Task: estimate the DFT-PBEsol result for the (001) Cu1 Ir1 Mg3 surface (space group Cmcm, #63) (8.9 Å slab).
Answer: density of electronic states g(E) within roughly 0.2 eV on either side of the Fermi level 0.448 states/eV per atom

Q: What does LDA+SOC give for PdFeOTe (space group P4/nmm)?
A: The density of electronic states g(E) within roughly 0.2 eV on either side of the Fermi level is 0.791 states/eV per atom, the largest local magnetic moment (spin contribution) is 2.596 μ_B and the largest magnitude of the atomic orbital moment μ$_L$ is 0.077 μ_B.

Q: What does hybrid DFT (HSE06) give for the (0001) Co3 Ni1 surface (space group P6$_3$/mmc, #194) (7.9 Å slab) (remark: doubtful: the cells may be in different spin or electronic states, so their differences needn't come from the stated change)?
A: The density of electronic states g(E) within roughly 0.2 eV on either side of the Fermi level is 0.216 states/eV per atom, the spin polarisation near the Fermi level is 8.23 % and the largest local magnetic moment (spin contribution) is 2.159 μ_B.

Q: What does DFT (r2SCAN) give for Ca3Pd2Ag (space group P4/mmm)?
A: The density of electronic states g(E) within roughly 0.2 eV on either side of the Fermi level is 0.351 states/eV per atom.

Q: What does BLYP give for the (110) Sc1 Zn2 Zr1 surface (space group P4/mmm, #123) (9.2 Å slab)?
A: The density of electronic states g(E) within roughly 0.2 eV on either side of the Fermi level is 1.118 states/eV per atom.

Task: estimate the DFT-PBEsol result for a (001)-cut slab of Nb1 Pt3 Rh1 (~8 Å slab cut parallel to {110} of the tetragonal parent structure, with V occupying the outermost Nb sites).
Answer: density of electronic states g(E) within roughly 0.2 eV on either side of the Fermi level 0.937 states/eV per atom

Q: What does DFT-PBEsol give for the (100) zircon-type PrCrO$_4$ surface (7.2 Å slab)?
A: The density of electronic states g(E) within roughly 0.2 eV on either side of the Fermi level is 1.287 states/eV per atom, the spin polarisation near the Fermi level is 100 % and the largest local magnetic moment (spin contribution) is 1.788 μ_B.

Task: estimate the vdW-DF-cx result for the (001) Ta1 W2 surface (space group C2/m, #12) (6.1 Å slab).
Answer: density of electronic states g(E) within roughly 0.2 eV on either side of the Fermi level 0.804 states/eV per atom

Task: estimate the DFT (r2SCAN) result for the (100) surface of Ti2Mo3 (space group C2/m) (19.0 Å film).
Answer: density of electronic states g(E) within roughly 0.2 eV on either side of the Fermi level 0.982 states/eV per atom

Q: What does DFT-PBEsol give for the (110) surface of Y3Ru2Au (space group P4/mmm) (12.0 Å film) (remark: doubtful)?
A: The density of electronic states g(E) within roughly 0.2 eV on either side of the Fermi level is 0.689 states/eV per atom.

Q: What does hybrid DFT (HSE06) give for the (110) Ga4 Ir3 Pt1 surface (space group P4/mmm, #123) (4.1 Å slab) (remark: doubtful)?
A: The density of electronic states g(E) within roughly 0.2 eV on either side of the Fermi level is 0.404 states/eV per atom.

Q: What does DFT (r2SCAN) give for the (110) Ga1 O1 Sc3 surface (space group Cmcm, #63) (9.5 Å slab)?
A: The density of electronic states g(E) within roughly 0.2 eV on either side of the Fermi level is 0.845 states/eV per atom.

Q: What does MS-B86bl give for the (100) Ge2 Sr1 Zn2 surface (space group P4/nmm, #129) (8.7 Å slab)?
A: The density of electronic states g(E) within roughly 0.2 eV on either side of the Fermi level is 0.315 states/eV per atom.

Q: What does DFT (r2SCAN) give for La2 Mg1 Y1 (space group I$\bar{4}$m2, #119)?
A: The density of electronic states g(E) within roughly 0.2 eV on either side of the Fermi level is 1.402 states/eV per atom and the average Fermi velocity is 2.536 10⁵ m/s.

Q: What does MS-B86bl give for Ca1 Ni1 Rh1 Si2 (space group I$\bar{4}$m2, #119)?
A: The density of electronic states g(E) within roughly 0.2 eV on either side of the Fermi level is 0.548 states/eV per atom.

Task: estimate the vdW-DF-cx result for LaPt (space group Fm-3m).
Answer: density of electronic states g(E) within roughly 0.2 eV on either side of the Fermi level 0.528 states/eV per atom and average Fermi velocity 6.934 10⁵ m/s

Q: What does AM05 give for the (100) surface of Mn4RhCo3 (space group I4/mmm) (4.0 Å film)?
A: The density of electronic states g(E) within roughly 0.2 eV on either side of the Fermi level is 1.271 states/eV per atom, the spin polarisation near the Fermi level is -53.41 % and the largest local magnetic moment (spin contribution) is 4.056 μ_B.

Task: estimate the DFT-PBEsol result for the (100) B11 TiAu surface (space group P4/nmm, #129) (5.0 Å slab).
Answer: density of electronic states g(E) within roughly 0.2 eV on either side of the Fermi level 1.459 states/eV per atom

Q: What does DFT (LDA) give for a (0001) film of Sc3Rh2 (about 11 Å thick)?
A: The density of electronic states g(E) within roughly 0.2 eV on either side of the Fermi level is 0.783 states/eV per atom.

Q: What does DFT (r2SCAN) give for a (11$\bar{2}$0)-cut slab of Au1 Fe1 Pt2 (thickness: approx. 8 Å)?
A: The density of electronic states g(E) within roughly 0.2 eV on either side of the Fermi level is 0.608 states/eV per atom, the spin polarisation near the Fermi level is -53.35 % and the largest local magnetic moment (spin contribution) is 3.381 μ_B.

Q: What does DFT (r2SCAN) give for the (001) Mo13 V2 surface (space group P$\bar{1}$, #2) (12.7 Å slab)?
A: The density of electronic states g(E) within roughly 0.2 eV on either side of the Fermi level is 0.722 states/eV per atom.

Task: estimate the WC result for a (100)-cut slab of Au1 Pt1 Sn2 Sr1 (film thickness ~9 Å, plane indexed on the ordered lattice, Ge replacing the outermost Sn atoms) (remark: doubtful).
Answer: density of electronic states g(E) within roughly 0.2 eV on either side of the Fermi level 0.543 states/eV per atom

Task: estimate the DFT-PBEsol result for the (110) Ir1 Ta1 Ti2 surface (space group P4/mmm, #123) (8.7 Å slab).
Answer: density of electronic states g(E) within roughly 0.2 eV on either side of the Fermi level 0.958 states/eV per atom

Task: estimate the r2SCAN+SOC result for the (100) Ir2 Si1 surface (space group Pnma, #62) (13.1 Å slab).
Answer: density of electronic states g(E) within roughly 0.2 eV on either side of the Fermi level 0.574 states/eV per atom

Q: What does DFT (r2SCAN) give for B3 C2 Gd2 (space group Cmmm, #65)?
A: The density of electronic states g(E) within roughly 0.2 eV on either side of the Fermi level is 0.261 states/eV per atom, the spin polarisation near the Fermi level is 5.10 % and the largest local magnetic moment (spin contribution) is 7.047 μ_B.

Q: What does hybrid DFT (HSE06) give for the (110) Ga1 Mn1 Rh2 surface (space group Fm$\bar{3}$m, #225) (10.6 Å slab)?
A: The density of electronic states g(E) within roughly 0.2 eV on either side of the Fermi level is 0.248 states/eV per atom, the spin polarisation near the Fermi level is -8.61 % and the largest local magnetic moment (spin contribution) is 4.415 μ_B.

Task: estimate the DFT-PBEsol result for In3 Ti1 (space group I4/mmm, #139).
Answer: density of electronic states g(E) within roughly 0.2 eV on either side of the Fermi level 0.516 states/eV per atom, average Fermi velocity 4.392 10⁵ m/s, Voigt–Reuss–Hill shear modulus 47.38 GPa, Young's modulus E in the Hill approximation 119.7 GPa, C11 136.3 GPa and C12 77.87 GPa

Q: What does mBEEF give for Ir2Ni (space group I4/mmm)?
A: The density of electronic states g(E) within roughly 0.2 eV on either side of the Fermi level is 1.000 states/eV per atom and the average Fermi velocity is 4.796 10⁵ m/s.

Q: What does DFT-PBEsol give for the (11$\bar{2}$0) C2 Ge1 In1 Sc4 surface (space group P$\bar{6}$m2, #187) (6.6 Å slab)?
A: The density of electronic states g(E) within roughly 0.2 eV on either side of the Fermi level is 0.414 states/eV per atom.

Task: estimate the BEEF-vdW result for the (110) Al4 Sc1 Y5 surface (space group P4/mmm, #123) (5.0 Å slab) (remark: doubtful).
Answer: density of electronic states g(E) within roughly 0.2 eV on either side of the Fermi level 1.128 states/eV per atom

Task: estimate the hybrid DFT (HSE06) result for the (100) surface of CoTi2Ge2 (space group P4/mbm) (12.1 Å film).
Answer: density of electronic states g(E) within roughly 0.2 eV on either side of the Fermi level 0.331 states/eV per atom

Task: estimate the hybrid DFT (HSE06) result for the (001) surface of Au4Si (space group C2221) (3.9 Å film).
Answer: density of electronic states g(E) within roughly 0.2 eV on either side of the Fermi level 0.202 states/eV per atom